Si0.5Ge0.5(100)-(2×1):Cl (one Cl per dimer atom), etch step (*Ge)(*Si)GeCl2 + H(g) → (*Si)GeHCl2 + *Ge• (H• breaking the Ge-Ge back bond; once the site has reacted with 1 Cl2), at a site with one Ge that starts bonded to Cl at 2.18, Cl at 2.27, Si at 2.44 and Ge at 2.52 Å, whose 2.52 Å bond breaks, 1.22 nm² cell; r2SCAN+rVV10 (remark: includes the strain of a crowded layer; one random arrangement of the alloy; other bonds change too; the saddle may be that of another motion); zero-point correction to the activation barrier (from an intermediate): 0.00 eV; zero-point energy difference, transition state minus isolated reactants: 0.04 eV